[HSE06] O vacancy next to 2 substitutional N on 2 neighboring O sites, near the interface of amorphous Al2O3 on amorphous InGaZnO4, distance from interface 1 into the amorphous Al2O3: 1.2 Å (remark: one site in one model; a metastable level; the defect moves or rebonds away from this site; includes a wider rearrangement of the stack; an unsure charge correction; this method missed its lab check): +4/+3 trap level above the valence band edge of amorphous InGaZnO4 = 1.58 eV
[r²SCAN] O-deficient site (V_O) with added S close to the a-SiO2/a-InGaZnO4 interface, distance from interface 1 into the amorphous InGaZnO4: 1.3 Å (remark: one site in one model; a metastable level in HSE06; the glass itself may hold the carrier; includes a wider rearrangement of the stack; an unsure charge correction; the same calculation in HSE06 missed its lab check): +4/+3 trap level above the valence band edge of amorphous InGaZnO4 = 1.30 eV